Computed values

hexagonal BiPd$_{2}$Te (space group P$\bar{6}$m2), -1.2% uniaxial strain along [1-100]
functional: MACE-MPA-0 (machine-learned potential)
ΔE vs. the undeformed cell: 0.566 meV/atom
σ (uniaxial, tension positive): -0.659 GPa